Computed values

Calculations on the aqueous conversion of [Ba(HO2)(H2O)8]⁺ (capped square antiprismatic, singlet, ligand bound by 1 OH, protonated at coordinated O) to [Ba(H2O2)(OH)(H2O)6]⁺ (dodecahedral, singlet, ligand bound by 1 OH, protonated at O and coordinated O) (balanced by liquid water; ligand, in any protonation state: peroxide) with ωB97M-V/SMD//B3LYP-D4 with 12 explicit outer waters and a learned potential's vibrations (remark: not checked against measurements; unsure by about 10 kJ/mol) yield a standard Gibbs energy change at 25 °C of 14.0 kJ/mol. With HSE06 on r²SCAN geometries, we obtain for a Ga atom (bonded to 4 O; 3.32 Å from the defect) at an O vacancy holding one H (charge -1; as H on metal; the missing O was bonded to 2 In, 1 Ga and 1 Zn; nearest metals Zn at 1.8 Å, Ga at 2.0 Å, In at 2.2 Å, In at 2.6 Å and In at 3.3 Å) in amorphous multicomponent oxide with In, Ga and Zn cations in a mole ratio of 3:2:1 (remark: such values missed their lab check; a learned potential made the glass; it may ionize in a larger cell; metals trap two of the electrons, and in HSE06 such forms are almost never as stable as charge +1; includes a lasting rearrangement of the glass; the sign means little, as η is near 1) a quadrupole coupling C_Q of ⁷¹Ga of -16.2 MHz. Calculations on MoO(OH)Cl2* → MoO2Cl2* + H* on the Si-terminated Mo5Si3(110) surface with harmonic transition-state theory on optB88-vdW//rev-vdW-DF2 (remark: the same calculation in rev-vdW-DF2 missed its lab check on barriers; a bond is so stretched that an adsorbate may be little more than its pieces) yield a log10 of the forward rate constant in s⁻¹ (200 °C) of -0.6, a log10 of the forward rate constant in s⁻¹ (300 °C) of 1.9 and a log10 of the forward rate constant in s⁻¹ (400 °C) of 3.6. Calculations on a shorted FeCAP made of (001)-oriented Pca21 Hf0.5Zr0.5O2 and (111)-oriented, titanium-terminated TiN electrodes (8 cation planes thick, ordered alloy, rock-salt TiN strained to fit the film, abrupt single-domain model, polarization counted from cubic fluorite, with Zr in place of all the outermost cations at its top interface, polarized toward the top interface) with r²SCAN+rVV10 (remark: the same calculation in HSE06 missed its lab check; electrons in the film probably pin an interface's barrier) yield an electron barrier (interface that the polarization points away from) of 0.85 eV, an electron barrier (interface that the polarization points toward) of 0.34 eV, a hole barrier (interface that the polarization points away from) of 3.75 eV and a hole barrier (interface that the polarization points toward) of 4.25 eV. Calculations on the decomposition of AlH(CH3)2* to AlH(CH3)* + CH3* on CH3-covered Al/Ir-terminated IrAl(110) at 7.8 CH3/nm² (surface cell area 1.02 nm²) with harmonic transition-state theory on optB88-vdW//rev-vdW-DF2 (remark: the same calculation in rev-vdW-DF2 missed its lab check on clean surfaces' barriers; an adsorbed state may be short-lived; the saddle has no imaginary mode on a rigid slab; the surface itself rearranges; the layer rearranges into a higher form than its reference, and a lower one may exist) yield a log10 of the forward rate constant in s⁻¹ (200 °C) of -7.6, a log10 of the forward rate constant in s⁻¹ (300 °C) of -4.5 and a log10 of the forward rate constant in s⁻¹ (400 °C) of -2.3. With r²SCAN+rVV10//rev-vdW-DF2, we obtain for SiI3N(C(CH3)(NCH3))(CH3) on the Ni/Si-terminated (010) surface of NiSi (axes b < a < c) (remark: the same calculation in rev-vdW-DF2 missed its lab check on binding energies; a lower, chelated state may have been missed) a harmonic free energy of adsorption at 10 Pa (200 °C) of -0.60 eV, a harmonic free energy of adsorption at 10 Pa (300 °C) of -0.25 eV and a harmonic free energy of adsorption at 10 Pa (400 °C) of 0.10 eV. Calculations on the (In_{Hf}–Sn_{Hf}) defect complex in m-hafnium oxide (charge 0, spin 1/2, about C1 symmetry, nucleus: O with 3 Hf at 2.04 to 2.19 Å, 2.68 Å from the atom with the most spin) with DD-PBE0 on HSE06 geometries (remark: a lower, rearranged state exists) yield an isotropic ¹⁷O hyperfine coupling a of -11.6 MHz, an axial ¹⁷O hyperfine coupling b (A∥ = a + 2b) of -11.3 MHz and a net spin on the atom (in its Voronoi cell) of 0.065 electrons. With HSE06 hybrid DFT, we obtain for the (Cl_{O}–Si_{Al}) defect complex in alpha-alumina (#167) (q = -1, S = 1/2, approximately C1 symmetry) a net spin on all the Al atoms of 0.07 electrons, a net spin on all the Cl atoms of 0.07 electrons, a net spin on all the O atoms of 0.31 electrons and a net spin on all the Si atoms of 0.55 electrons.